Calculated properties

Calculations on the gas-phase dissociative electron attachment e⁻ + Ga(OEt) → Ga + OEt⁻ with CCSD(T)//ωB97X-D3(BJ) (remark: not checked against measurements) yield a thermochemical threshold at 0 K of 2.48 eV.
With HSE06 on r2SCAN+rVV10 geometries, we obtain for an isolated slab with 5 metal-atom layers built from bulk ferroelectric Pca21 Hf0.5Zr0.5O2 in the (100) orientation ([001] polar axis, Hf and Zr on alternating atomic planes, pristine surfaces) (remark: not checked against measurements; the k-mesh can miss a band edge) an electron affinity E_vac − E_C (bulk E_C, surface with positive bound polarization charge) of 2.95 eV and an E_ea relative to the bulk conduction-band edge (negatively polarised face) of 3.07 eV.
Calculations on an isolated Ir adatom on Cu(111) with transition-state theory on r2SCAN+rVV10 (remark: this method missed its lab check on barriers; only a scale, as the barrier is under 3 kT) yield a surface-diffusion hop rate per path, lowest-barrier direction, 25 °C of 4.3e+11 s⁻¹, a surface-diffusion hop rate per path, lowest-barrier direction, 100 °C of 5.6e+11 s⁻¹, a surface-diffusion hop rate per path, lowest-barrier direction, 250 °C of 7.7e+11 s⁻¹ and a surface-diffusion hop rate per path, lowest-barrier direction, 400 °C of 9.2e+11 s⁻¹.
Calculations on HNEt2 adsorbed on bare Rh(111) (molecularly adsorbed at 1.01 per nm²) with r2SCAN+rVV10 yield a net Bader charge of the adsorbate of 0.16 e and a work function change upon adsorption of -1.34 eV.
With HSE06 on r2SCAN geometries, we obtain for an O atom (bonded to 3 In and 1 Zn at 1.97 to 2.27 Å) in amorphous indium-zinc oxide (2:1 In:Zn) (non-defective cell, melt-quench realization 2) (remark: such values missed their lab check; a learned potential made the glass; the sign means little, as η is near 1) a NQCC C_Q for ¹⁷O of -2.30 MHz.
With rev-vdW-DF2, we obtain for the band of the torsion of OH bonded to Hf (mixed with the Hf-O stretch of OH bonded to Hf; 4 modes per cell) at the reacting site before the step O-H* + HfI4 → O-HfI3* + HI on hydroxylated (-111) face of monoclinic-phase HfO2 with singly coordinated OH at 2.3 nm⁻² and bridging OH at 2.3 nm⁻² (in-plane cell area of 1.3 nm²) (remark: such values missed their lab check in r2SCAN+rVV10; less sure, as it couples to atoms that were held) an intensity-weighted average harmonic wavenumber of 521 cm^-1.
With PBE0-D3(BJ), we obtain for gaseous GeH3(OSiMe3) a Ge-L bond length (L bound through H) of 1.532 Å, a Ge-L bond length (L bound through O) of 1.764 Å, an intrinsic atomic orbital charge on the central Ge of 0.75 e and a Bader charge of the central Ge atom of 1.70 e.
With optB88-vdW//rev-vdW-DF2, we obtain for Ru(cyclo[CCHCHCHCH]) adsorbed on Ru(0001) precovered with 3.9 O per nm² (in-plane cell area 1.02 nm²) (remark: the same calculation in rev-vdW-DF2 missed its lab check on clean surfaces) a formation energy referenced to solid Ru and gas-phase CH4 and H2 of 6.43 eV and a weakening of adsorption relative to the clean surface (positive if weaker) of 0.97 eV.
With PBE0-D3(BJ)//ωB97X-D3(BJ), we obtain for the gas-phase ion-pair formation e⁻ + BMe2(OMe) → BMe2⁺ + OCH3⁻ + e⁻ (remark: not checked against measurements) a thermochemical threshold at 0 K of 10.29 eV.
Calculations on a Ga atom (bonded to 4 O at 1.81 to 1.93 Å) in a-InGaZnO4 (low density, 5.53 g/cc) (non-defective cell, melt-quench realization 7) with HSE06 on r2SCAN geometries (remark: such values missed their lab check; a learned potential made the glass) yield a ⁷¹Ga quadrupolar coupling constant C_Q of 20.2 MHz.
Calculations on an O vacancy near the interface of amorphous Al2O3 on amorphous InGa3Zn2O8 (1.1 Å into the amorphous InGa3Zn2O8 from interface 1, total charge 0, reaction: the O vacancy + H2 → 2 H on its cations) with RPBE (remark: one path at one site in one model; not checked against measurements) yield an E_a (forward) of 0.56 eV, a reverse barrier of 0.99 eV and an E_FS − E_IS of -0.43 eV.
Calculations on gaseous GeHCl (name: chlorogermylene) with binary-encounter-Bethe (BEB) theory on Hartree-Fock orbitals with an ωB97M-V threshold (remark: not checked against measurements) yield an electron-impact total ionization cross section (TICS) at 70 eV of 7.34 Å², an electron-impact total ionization cross section (TICS) at 100 eV of 6.82 Å², an electron-impact total ionization cross section (TICS) at 200 eV of 5.05 Å², an electron-impact total ionization cross section (TICS) at 500 eV of 2.80 Å² and an electron-impact total ionization cross section (TICS) at 1000 eV of 1.66 Å².